{"compound": "tetragonal La2MnSb4", "space_group": "P-4m2, no. 115", "method": "r²SCAN+rVV10", "calculated density [g/cm3]": 6.68, "formation energy with respect to competing phases [meV atom⁻¹]": 36, "cohesion energy [eV/atom]": 4.22, "DOS at the Fermi level [per eV per atom]": 0.33}
{"compound": "tetragonal BeZnGe2As4", "space_group": "I-42m, no. 121", "method": "r²SCAN+rVV10", "calculated density [g/cm3]": 5.18, "formation energy with respect to competing phases [meV atom⁻¹]": 14, "cohesion energy [eV/atom]": 3.46}
{"compound": "Lu(SH)S", "space_group": "Cmc21", "method": "vdW-DF3-opt2", "calculated density [g/cm3]": 4.67, "formation energy with respect to competing phases [meV atom⁻¹]": 28}
{"compound": "La4ON2", "space_group": "R-3m", "system": "no spin", "method": "r²SCAN+rVV10", "calculated density [g/cm3]": 6.77, "cohesion energy [eV/atom]": 6.03, "DOS at the Fermi level [per eV per atom]": 0.634}
{"compound": "orthorhombic Sc3CuSi2", "space_group": "Pnma, no. 62", "method": "r²SCAN+rVV10", "calculated density [g/cm3]": 3.86, "formation energy with respect to competing phases [meV atom⁻¹]": 34, "cohesion energy [eV/atom]": 5.11, "DOS at the Fermi level [per eV per atom]": 0.58}
{"compound": "cubic Ca3Ni6Ge2", "space_group": "Im-3m, no. 229", "method": "r²SCAN", "calculated density [g/cm3]": 5.90, "formation energy with respect to competing phases [meV atom⁻¹]": 45, "cohesion energy [eV/atom]": 4.14, "DOS at the Fermi level [per eV per atom]": 0.58}
{"compound": "hexagonal LaAu6Ga4", "space_group": "P-6m2, no. 187", "method": "r²SCAN", "calculated density [g/cm3]": 12.92, "formation energy with respect to competing phases [meV atom⁻¹]": 9, "cohesion energy [eV/atom]": 3.69, "DOS at the Fermi level [per eV per atom]": 0.35}
{"compound": "orthorhombic Sr3Ni6Sb4P2", "space_group": "Immm, no. 71", "method": "r²SCAN", "calculated density [g/cm3]": 6.68, "formation energy with respect to competing phases [meV atom⁻¹]": 63, "cohesion energy [eV/atom]": 4.01, "DOS at the Fermi level [per eV per atom]": 0.63}
{"compound": "hcp Fe", "space_group": "P63/mmc", "system": "no spin", "method": "r²SCAN", "calculated density [g/cm3]": 9.40, "cohesion energy [eV/atom]": 4.01, "DOS at the Fermi level [per eV per atom]": 1.136, "experiment": "Fe (Im-3m): density 7870 kg/m³ (at STP), cohesive energy 415.5 kJ/mol (heat of sublimation)"}
{"compound": "monoclinic Sr2Ir3O8", "space_group": "C2/m, no. 12", "method": "r²SCAN", "calculated density [g/cm3]": 8.02, "formation energy with respect to competing phases [meV atom⁻¹]": 28, "cohesion energy [eV/atom]": 5.28}
{"compound": "rhombohedral PrSc24In7S48", "space_group": "R3, no. 146", "method": "r²SCANh", "calculated density [g/cm3]": 3.43, "formation energy with respect to competing phases [meV atom⁻¹]": 51}
{"compound": "HfPtGa", "space_group": "P-62c", "method": "r²SCAN", "calculated density [g/cm3]": 14.26, "formation energy with respect to competing phases [meV atom⁻¹]": -121, "cohesion energy [eV/atom]": 6.00, "DOS at the Fermi level [per eV per atom]": 0.34}
{"compound": "Sr2MnSbO6", "space_group": "I4/m", "method": "r²SCAN+U", "calculated density [g/cm3]": 5.95, "formation energy with respect to competing phases [meV atom⁻¹]": -23}
{"compound": "orthorhombic Ba2Rh2Pb", "space_group": "Immm, no. 71", "method": "r²SCAN", "calculated density [g/cm3]": 8.26, "formation energy with respect to competing phases [meV atom⁻¹]": 90, "cohesion energy [eV/atom]": 3.91, "DOS at the Fermi level [per eV per atom]": 0.86}
{"compound": "cubic MgGe64", "space_group": "P-43m, no. 215", "system": "no spin", "method": "r²SCAN", "calculated density [g/cm3]": 5.21, "cohesion energy [eV/atom]": 3.81, "DOS at the Fermi level [per eV per atom]": 0.172}
{"compound": "monoclinic MnGa2I8", "space_group": "C2/m, no. 12", "method": "r²SCAN+U+rVV10", "calculated density [g/cm3]": 4.68, "formation energy with respect to competing phases [meV atom⁻¹]": 6}
{"compound": "NpAl4", "space_group": "Imma", "method": "r²SCAN", "calculated density [g/cm3]": 6.03, "formation energy with respect to competing phases [meV atom⁻¹]": -14, "cohesion energy [eV/atom]": 4.06, "DOS at the Fermi level [per eV per atom]": 0.28, "experiment": "density 6.037 g/cm³ (X-ray density)"}
{"compound": "monoclinic Ca7AgV8O16", "space_group": "C2, no. 5", "method": "r²SCAN", "calculated density [g/cm3]": 4.78, "formation energy with respect to competing phases [meV atom⁻¹]": 112, "cohesion energy [eV/atom]": 5.71}
{"compound": "pyrite-type NiAs2", "space_group": "Pa-3", "method": "r²SCAN", "calculated density [g/cm3]": 7.29, "formation energy with respect to competing phases [meV atom⁻¹]": 18, "cohesion energy [eV/atom]": 3.73, "DOS at the Fermi level [per eV per atom]": 0.22, "experiment": "density 7.24 g/cm³ (pyrite, 298 K)"}
{"compound": "telluronevskite (Bi3TeSe2)", "space_group": "P-3m1, no. 164", "method": "HSE", "calculated density [g/cm3]": 7.64, "formation energy with respect to competing phases [meV atom⁻¹]": 12}
{"compound": "tetragonal Sc5Bi4Se", "space_group": "I4/mmm, no. 139", "method": "r²SCAN+rVV10", "calculated density [g/cm3]": 7.42, "formation energy with respect to competing phases [meV atom⁻¹]": 35, "cohesion energy [eV/atom]": 4.42, "DOS at the Fermi level [per eV per atom]": 0.28}
{"compound": "B2 ScAl", "space_group": "Pm-3m", "method": "r²SCAN+rVV10", "calculated density [g/cm3]": 3.14, "cohesion energy [eV/atom]": 4.46, "DOS at the Fermi level [per eV per atom]": 0.357}
{"compound": "triclinic BaV4O10", "space_group": "P-1, no. 2", "method": "r²SCAN+U", "calculated density [g/cm3]": 4.12, "formation energy with respect to competing phases [meV atom⁻¹]": 16}
{"compound": "β-BaZn2P2", "method": "r²SCAN", "calculated density [g/cm3]": 5.15, "formation energy with respect to competing phases [meV atom⁻¹]": 25, "cohesion energy [eV/atom]": 3.17}